We ran HSE06 with r²SCAN's spin-orbit shift on the 2D heterostructure PtSeTe/Mo0.25W0.75S2 and found that its theoretical E_g(bottom layer) is 2.05 eV and its theoretical E_g(top layer) is 1.13 eV.